Calculated properties

Calculations on the etch step (*NH)(*O)2SiF + HF(g) + NH3(g) → (*NH)(*O)SiF2 + *OH + NH3(g) (HF breaking the Si-O back bond, with NH3 as the proton's relay; NH in place of one of the site's O neighbours) on α-cristobalite SiO2(101) with 4.9 single silanols per nm² (1.63 nm² cell) with HSE06-D3(BJ)//r2SCAN+rVV10 with a CCSD(T) cluster correction (remark: r2SCAN+rVV10 missed its lab check on barriers; a barrierless path may exist; the saddle may be that of another motion) yield a barrier height relative to the separated reactants of -0.18 eV and a reverse barrier from an intermediate of 0.18 eV.